Computed values

Q: What does r²SCAN+rVV10 give for FrCmTe4 (No. 125)?
A: The electron density-of-states effective mass is 1.6 mₑ, the effective density of states in the conduction band at 300 K is 4.9e+19 cm^-3, the splitting between the lowest CB and the next like-spin CB is 0.00 eV, the hole eff. mass is 0.55 mₑ, the density of states effective mass of holes is 1.3 mₑ and the Nv at 300 K is 3.7e+19 cm^-3.